Calculated properties

one-shot HSE06 on r2SCAN+rVV10 orbitals and geometries predicts that a free film of polar orthorhombic (Pmn21) HfO2 (with water at a chemical potential of -1.0 eV from a free molecule's energy at 0 K, from bulk and surface energies alone) (remark: the same calculation in r2SCAN+rVV10 missed its lab check; rough under about 2 nm) has a thickness below which it is more stable than the monoclinic (P21/c) phase (at that phase's density) of 0.51 nm.